formula; symmetry; case; method; remark; highest-frequency Γ mode without LO–TO splitting [cm-1]
hexagonal CdWN2; P63/mmc, no. 194; -; MACE-MPA-0 (machine-learned potential); "doubtful: it relaxed to a cell whose proportions differ from the given one's by over 8%; without LO-TO splitting"; 640
monoclinic CBr4; -; -; PET-OMAD-S+D3(BJ) (machine-learned potential); without LO-TO splitting; 652
tetragonal V3NbRu2; P4/mmm, no. 123; -; DFT (r2SCAN); without LO-TO splitting; 302
Y3Tl; Pm-3m; -1.5% biaxial strain in the (111) plane; DFT (r2SCAN); without LO-TO splitting; 177